Crystal  Space group  Method  Result
Mg$_{2}$ZrCu$_{9}$  R$\bar{3}$m, rhombohedral  r2SCAN meta-GGA  heat of formation -0.1 eV/atom
CoPtAl$_{2}$  P4/mmm, tetragonal  r2SCAN meta-GGA  mean atoms-in-molecules (AIM) basin volume for Co 18.0 Å³; mean atoms-in-molecules (AIM) basin volume for Pt 23.3 Å³; mean atoms-in-molecules (AIM) basin volume for Al 5.3 Å³
BaSrCaBr$_{6}$  P$\bar{3}$1c, trigonal  r2SCAN+rVV10  theoretical smallest direct band-gap energy E$_{g}$,dir 5.19 eV
LaFeNi$_{2}$  P6$_{3}$/mmc, hexagonal  r2SCAN meta-GGA  Re(ε) at 633 nm 5.4; optical dielectric constant (imaginary part, 633 nm) 23